First-principles data

crystal  case  theory  remark  result
isolated CH4 molecule on unsupported graphene with a V_6 pore (one hexagon removed) lined by 6 O atoms in place of C  -  RPBE-D3(0) on r2SCAN+rVV10 geometries  r2SCAN+rVV10 missed its lab check on the few such cases measured; partly strain, at r2SCAN+rVV10's lattice constant  ΔE (free gas → permeation TS) 0.93 eV; activation energy for permeation from the physisorbed state 1.07 eV
one H2 molecule on free-standing monolayer h-BN with a single B vacancy  -  HSE06-D3(BJ) on r2SCAN+rVV10 geometries  r2SCAN+rVV10 missed its lab check on the few such cases measured; one such state, which may not be the lowest  energy relative to the free gas (dissociated and chemisorbed) -5.63 eV
one Ne atom + pristine monolayer graphene (free-standing)  -  RPBE-D3(0) on r2SCAN+rVV10 geometries  r2SCAN+rVV10 missed its lab check on the few such cases measured; bonds of the sheet break open; partly strain, at r2SCAN+rVV10's lattice constant  ΔE (free gas → permeation TS) 15.06 eV; activation energy for permeation from the physisorbed state 15.09 eV
one He atom on free-standing graphene with a 21.8° tilt boundary of pentagons and heptagons  -  rev-vdW-DF2 on r2SCAN+rVV10 geometries  r2SCAN+rVV10 missed its lab check on the few such cases measured; partly strain, at r2SCAN+rVV10's lattice constant  ΔE (free gas → permeation TS) 5.45 eV; activation energy for permeation from the physisorbed state 5.48 eV
one Ar atom on free-standing monolayer h-BN with a ten-atom hole (two fused rings) whose 8 rim atoms each carry one H  the relaxed defect's two sides differ, and one is called the upper  rev-vdW-DF2 on r2SCAN+rVV10 geometries  r2SCAN+rVV10 missed its lab check on the few such cases measured; partly strain, at r2SCAN+rVV10's lattice constant  ΔE (free gas → permeation TS) 0.175 eV; barrier to pass through the sheet from its physisorption well on the upper side 0.27 eV
one Ar atom on free-standing graphene with a divacancy whose 4 rim atoms are replaced by O  -  HSE06-D3(BJ) on r2SCAN+rVV10 geometries  r2SCAN+rVV10 missed its lab check on the few such cases measured; partly strain, at r2SCAN+rVV10's lattice constant  ΔE (free gas → permeation TS) 5.91 eV; activation energy for permeation from the physisorbed state 6.02 eV